First-principles data

DFT-HSE06 run on m-HfO₂(001) on a-SiO₂, O atom (bonded to 2 Hf at 1.89 to 2.01 Å with an angle of 116°; 2.7 Å from the defect's centre; 0.3 Å into the monoclinic HfO2 from the interface) at interstitial H (charge -1; 0.4 Å into the monoclinic HfO2 from the interface) in a stack (remark: one small model of the interface) finished: IAO partial charge on O in the ground state = -0.69 e
DFT-HSE06 run on bilayer of a-Al₂O₃ on top of a-In₃GaZn₂O₈, O atom (bonded to 1 Ga at 1.85 Å, 1 Zn at 1.89 Å and 1 In at 2.19 Å; 3.6 Å from the defect's centre; 1.7 Å into the amorphous In3GaZn2O8 from the interface) at an In vacancy with added H (charge -2; 2.3 Å into the amorphous In3GaZn2O8 from the interface) in a stack (remark: one small model of the interface; includes a wider rearrangement of the stack; atoms move off their sites) finished: IAO partial charge on O in the ground state = -0.98 e
DFT-HSE06 run on amorphous Al2O3 on β-Ga2O3(-201), O atom (bonded to 3 Ga at 1.88 to 1.97 Å; 4.8 Å from the defect's centre; 1.4 Å into the β-Ga2O3 from the interface) at an O vacancy (charge 0; 6.0 Å into the β-Ga2O3 from the interface) in a stack (remark: one small model of the interface; the glass has partly ordered) finished: IAO partial charge on O in the ground state = -0.77 e
HSE06 on HSE06+D3(BJ) geometries run on monolayer WSe₂ capped with amorphous HfO₂, O atom (bonded to 3 Hf at 1.99 to 2.18 Å; 3.2 Å from the defect's centre; 6.3 Å into the amorphous HfO2 from the other interface) at an O vacancy (charge +2; 6.4 Å into the amorphous HfO2 from the interface) in a stack (remark: one small model of the interface; includes a wider rearrangement of the stack; an unsure alignment; atoms move off their sites; the defect has rebonded away from its first site) finished: IAO partial charge on O in the ground state = -0.74 e
DFT-HSE06 run on SiO₂ layer on the 4H-SiC(11̄00) surface, O atom (bonded to 1 C at 1.13 Å; bonded to the added C; 2.2 Å into the amorphous SiO2 from the interface) at interstitial C (charge +1; spin moment 1 μB; 1.1 Å into the amorphous SiO2 from the interface) in a stack (remark: one small model of the interface; includes a wider rearrangement of the stack; atoms move off their sites) finished: IAO partial charge on O in the ground state = -0.18 e
HSE06 on HSE06+D3(BJ) geometries run on monolayer WS₂ capped with amorphous HfO₂, O atom (bonded to 3 Hf at 2.02 to 2.13 Å; 1.8 Å from the defect's centre; 3.3 Å into the amorphous HfO2 from the interface) at an O vacancy (charge +2; 4.2 Å into the amorphous HfO2 from the interface) in a stack (remark: one small model of the interface) finished: IAO partial charge on O in the ground state = -0.76 e
DFT-HSE06 run on amorphous Al2O3 on amorphous SiO2, O atom (bonded to 3 Al at 1.74 to 1.91 Å; 3.6 Å from the defect's centre; 1.5 Å into the amorphous Al2O3 from the interface) at an O vacancy with added 2 F (charge 0; 0.2 Å into the amorphous Al2O3 from the interface) in a stack (remark: one small model of the interface) finished: IAO partial charge on O in the ground state = -0.91 e
DFT-HSE06 run on (001)Si/HfO₂ structure, O atom (bonded to 3 Hf at 2.03 to 2.16 Å; 4.6 Å from the defect's centre; 4.4 Å into the amorphous HfO2 from the interface) at a Si dangling bond (backed by three Si) with added O (charge -1; 0.1 Å into the amorphous HfO2 from the interface) in a stack (remark: one small model of the interface) finished: IAO partial charge on O in the ground state = -0.77 e
DFT-HSE06 run on bilayer of a-Al₂O₃ on top of a-InGaZnO₄, O atom (bonded to 1 Ga at 1.81 Å, 1 Zn at 1.91 Å and 1 In at 2.21 Å; 5.6 Å from the defect's centre; 1.7 Å into the amorphous InGaZnO4 from the interface) at an O vacancy with added 2 H (charge +4; 1.9 Å into the amorphous InGaZnO4 from the interface) in a stack (remark: one small model of the interface; includes a wider rearrangement of the stack; atoms move off their sites; the passivant doesn't stay bonded at the defect) finished: IAO partial charge on O in the ground state = -0.95 e
DFT-HSE06 run on HfO₂ on SiO₂/Si(001), O atom (bonded to 1 Si at 1.58 Å and 1 Hf at 2.04 Å with an angle of 128°; 2.3 Å from the defect's centre; 0.3 Å into the amorphous HfO2 from the SiO2/HfO2 interface nearest the channel's upper face) at an O vacancy (charge +2; 0.1 Å into the amorphous SiO2 from the SiO2/HfO2 interface nearest the channel's upper face) in a stack (remark: one small model of the interface; includes a wider rearrangement of the stack) finished: IAO partial charge on O in the ground state = -0.87 e
DFT-HSE06 run on Al₂O₃ layer on the (0001) surface of GaN, O atom (bonded to 1 H at 0.99 Å and 2 Al at 1.86 to 1.87 Å; bonded to the added H; 1.3 Å into the amorphous Al2O3 from the interface at the N face (000-1) of GaN) at interstitial H (charge +1; 2.1 Å into the amorphous Al2O3 from the interface at the N face (000-1) of GaN) in a stack (remark: one small model of the interface; the glass has partly ordered; includes a wider rearrangement of the stack) finished: IAO partial charge on O in the ground state = -0.79 e
DFT-HSE06 run on bilayer of a-HfO₂ on top of a-In₂O₃, O atom (bonded to 1 H at 1.00 Å, 1 Hf at 2.22 Å and 2 In at 2.31 to 2.35 Å; bonded to the added H; 0.7 Å into the amorphous In2O3 from the interface) at interstitial H (charge +1; 1.0 Å into the amorphous In2O3 from the interface) in a stack (remark: one small model of the interface) finished: IAO partial charge on O in the ground state = -0.80 e
DFT-HSE06 run on bilayer of a-SiO₂ on top of a-InGaZnO₄, O atom (bonded to 1 O at 1.46 Å, 1 Zn at 2.13 Å, 1 Ga at 2.25 Å and 1 In at 2.35 Å; bonded to the added O; 3.3 Å into the amorphous InGaZnO4 from the interface) at interstitial O (charge 0; 3.2 Å into the amorphous InGaZnO4 from the interface) in a stack (remark: one small model of the interface; includes a wider rearrangement of the stack) finished: IAO partial charge on O in the ground state = -0.55 e
HSE06 on HSE06+D3(BJ) geometries run on monolayer MoS₂ capped with amorphous HfO₂, O atom (bonded to 3 Hf at 2.01 to 2.15 Å; 2.4 Å from the defect's centre; 6.5 Å into the amorphous HfO2 from the other interface) at an O vacancy (charge +2; 5.1 Å into the amorphous HfO2 from the interface) in a stack (remark: one small model of the interface; includes a wider rearrangement of the stack) finished: IAO partial charge on O in the ground state = -0.77 e
DFT-HSE06 run on bilayer of a-HfO₂ on top of a-InGaZn₄O₇, O atom (bonded to 3 Zn at 1.97 to 2.06 Å and 1 In at 2.07 Å; 4.4 Å from the defect's centre; 2.8 Å into the amorphous InGaZn4O7 from the interface) at an O vacancy (charge +2; 0.6 Å into the amorphous InGaZn4O7 from the interface) in a stack (remark: one small model of the interface; includes a wider rearrangement of the stack) finished: IAO partial charge on O in the ground state = -1.20 e
DFT-HSE06 run on Al2O3 on 4H-SiC(0001), O atom (bonded to 3 Al at 1.79 to 1.80 Å; 2.0 Å from the defect's centre; 3.0 Å into the amorphous Al2O3 from the interface at the Si face (0001) of 4H-SiC) at interstitial H (charge -1; 2.9 Å into the amorphous Al2O3 from the interface at the Si face (0001) of 4H-SiC) in a stack (remark: one small model of the interface; includes a wider rearrangement of the stack) finished: IAO partial charge on O in the ground state = -0.94 e